Pb3S2Se in Immm, (100) surface, 4.2 Å film by r2SCAN → γ_surf 0.22 J m⁻²